Simulation summary

Within DFT-r2SCAN, rhombohedral gold rhodium sulfide (AuRhS2) in R-3m, no. 166 is found to have a static dielectric constant ε0 of 12.8.